Calculated properties

crystal, space group, system, method, remark, result
PdPtTe3S, "P3m1, No. 156", "two-dimensional crystal, 2 layers thick", r2SCAN+rVV10, "doubtful: the average over energy may be far from the value at the Fermi level itself, and can even change the other way", electronic density of states near the Fermi level (within about 0.2 eV) 0.433 states/eV per atom
InZrSc, "I4mm, No. 107", -, vdW-DF2, -, electronic density of states near the Fermi level (within about 0.2 eV) 0.721 states/eV per atom; ⟨vF⟩ 3.435 10⁵ m/s
MoLi4O5, "P-1, No. 2", -, r2SCAN+D3(BJ)-ATM, -, calculated widest gap in the density of states around EF 3.138 eV; calculated gap between the highest occupied and lowest unoccupied levels 3.138 eV
RuFr2F6, "P-3m1, No. 164", "neutral Ru interstitial, periodic cell with 27 atoms", HSE06, -, electronic density of states near the Fermi level (within about 0.4 eV) 0.158 states/eV per atom; spin polarization around the Fermi energy -74.78 %; cell spin magnetic moment 4 μB; largest local spin magnetic moment μ_spin 1.368 μB
Cs2GeAs2, Ibam, "Ba substituting for Cs, 25% Ba", r2SCAN, -, a-axis lattice constant 7.597 Å; unit cell dimension b 14.29 Å; c 6.635 Å; average nearest-neighbor distance at the 10-coordinate dopant site 3.732 Å; relative change in volume per atom -3.952 %
Ni2PdP (010), "Cmcm, No. 63", 8.3 Å thick film, PBEsol, -, surface energy 1.85 J m⁻²
CoLaC, "P42/mmc, No. 131", "neutral C vacancy, periodic cell with 24 atoms", BEEF-vdW, -, spin polarization around the Fermi energy -16.23 %; cell spin magnetic moment 3.286 μB; largest local spin magnetic moment μ_spin 1.101 μB
CrAsTe (001), "P213, No. 198", 9.4 Å thick film, PBEsol, -, E_vac − E_VBM 4.77 eV